Computed values

HSE06 on r2SCAN geometries gives an O atom (bonded to 3 In and 1 Ga; 2.63 Å from the defect) at an O vacancy holding one H (charge +1; as H on metal; the missing O was bonded to 3 In and 1 Zn; nearest metals In at 2.0 Å, Zn at 2.0 Å, In at 2.3 Å, In at 2.4 Å and Ga at 3.2 Å) in a-In–Ga–Zn–O with cation ratio In:Ga:Zn = 2:1:1 (remark: such values missed their lab check; a learned potential made the glass) a C_Q (e²qQ/h) of ¹⁷O of -2.51 MHz. r2SCAN+rVV10//rev-vdW-DF2 gives Al(CH₃)₂ adsorbed on Al-terminated Al₃Ta(110) precovered with 17.9 Ta per nm² (cell cross-section 1.4 nm^2) (remark: the same calculation in rev-vdW-DF2 missed its lab check on clean surfaces) a formation energy, ΔE_form, using solid Al, CH₄ gas and H₂ gas as references of -1.75 eV and a coverage-induced change in adsorption energy from the clean surface (positive if weaker) of -2.47 eV. r2SCAN-D4//ωB97X-D3(BJ) predicts that the gas-phase ligand exchange TiHCpCl2 + AlH3 → TiH2CpCl + AlH2Cl (remark: not checked against measurements) has an enthalpy of reaction at 298 K of 35.0 kJ/mol. collision-limit rate theory on r2SCAN-D4//ωB97X-D3(BJ) predicts that the exchange reaction NbH₃F₂(g) + AlH₃(g) → NbH₄F(g) + AlH₂F(g) (remark: not checked against measurements; no saddle was found, and the real rate may be far lower; the pair may be trapped as a complex) has an upper-bound log₁₀[k_∞(100 °C)/(cm³ molec⁻¹ s⁻¹)] of -15.0, an upper-bound log₁₀[k_∞(200 °C)/(cm³ molec⁻¹ s⁻¹)] of -13.5, an upper-bound log₁₀[k_∞(300 °C)/(cm³ molec⁻¹ s⁻¹)] of -12.5 and an upper-bound log₁₀[k_∞(400 °C)/(cm³ molec⁻¹ s⁻¹)] of -11.8. rev-vdW-DF2 predicts that the band of the bend of SH bonded to Ge (the lower in wavenumber of 2 such; one mode per cell) at the reacting site before the step S-H* + SiMe3(NMe2) → S-SiMe3* + HNMe2 on (2×1)-reconstructed Ge(100) surface with each dimer capped by one SH and one H and all SH on the same side of the row (supercell cross-section 1.3 nm²) has a band position (harmonic approximation) of 671 cm-1. CCSD(T)//ωB97X-D3(BJ) gives the gas-phase dissociative ionization e⁻ + BCl3(PMe3) → BCl3 + PMe3⁺ + 2 e⁻ (remark: not checked against measurements) a thermodynamic energy threshold E_thr at 0 K of 9.13 eV. r2SCAN+rVV10 predicts that tetragonal (P42/nmc) ZrO₂ with N on 1.56% and Cl on 1.56% of the anion sites (variable-cell relaxation to zero stress, Zr₃₂O₆₂NCl supercell) has an ECN(Cl) of 3.7 and an average bond length l_av of Cl of 2.550 angstrom. harmonic transition-state theory on RPBE//rev-vdW-DF2 gives the reaction cyclo[CH2CH2CHCHCH]* → CpH* + H* on Al-terminated D023-ZrAl3(110) a log10 of the rate constant of the forward reaction in s⁻¹ at 200 °C of 1.3, a log10 of the rate constant of the forward reaction in s⁻¹ at 300 °C of 3.4, a log10 of the rate constant of the forward reaction in s⁻¹ at 400 °C of 4.8 and a base-10 logarithm of the per-site reverse rate constant in s⁻¹ at 300 °C and unit coverages of 5.4. HSE06 ΔSCF on r2SCAN+rVV10 geometries predicts that a C atom (in C4H13HfN2O; bonded to 3 H and N; one of 4 alike) of the adsorbed product of the step O-Hf(NMe2)3* + H2O → O-Hf(NMe2)2(OH)* + HNMe2 (earlier: Hf(NMe2)4 binds at O-H and loses NMe2 as HNMe2) on amorphous HfO₂ with a surface OH density of 6.7 nm⁻² (coverage = 0.84/nm2) (remark: its lab check passed, but had no case like this; one small patch, and a learned potential made the glass; the product may have lower forms) has an E_B(C 1s) (adsorbate-free surface E_vac = 0, calibrated to one experimental line) of 290.05 eV. PBEsol on r2SCAN+rVV10 geometries gives a shorted FeCAP made of (001)-oriented Pca21 ZrO₂ and Mo(110) electrodes (8 cation planes thick, bcc Mo strained to fit the film, abrupt single-domain model, polarization counted from cubic fluorite, with 1 O added for each outermost cation at its top interface, polarized away from the top interface) (remark: not checked against measurements) a change in electron barrier height at the top interface relative to the stoichiometric interface of 0.20 eV. r2SCAN predicts that an O atom (bonded to 3 In and 1 Ga; 3.65 Å from the defect) at interstitial H (charge -1; as a hydroxyl; nearest metals Ga at 2.3 Å, Ga at 2.3 Å, Ga at 2.7 Å, In at 2.8 Å and In at 2.9 Å) in amorphous In-Ga-Zn oxide (In:Ga:Zn = 2:3:1) (remark: not checked against measurements; a learned potential made the glass; metals trap two of the electrons, and in HSE06 such forms are almost never as stable as charge +1; without the cell's charged background, about 0.2 eV higher per unit of positive charge; with the core hole its sign may differ) has an O 1s binding energy shift in the initial-state approximation, relative to the O mean in the pristine film of 0.14 eV and an initial-state ΔBE(O 1s) vs. the same atom without the defect of -0.13 eV. r2SCAN on r2SCAN+rVV10 geometries predicts that an I atom (bonded to Ti, and to Si of the surface) of intact adsorbed TiI4 on pristine CoSi₂(111) terminated by a complete Si–Co–Si triple layer (coverage = 0.91/nm2) (remark: partly dissociated, with a bond stretched by over 18%; at best metastable, as a reacted form is lower) has a Bader charge on I in the ground state of -0.42 e, a Bader charge of I with the core hole (hole charge included) of 0.01 e and an extra electrons in the adsorbate's Bader volumes with the core hole relative to the ground state (overestimate of charge transfer) of 0.74.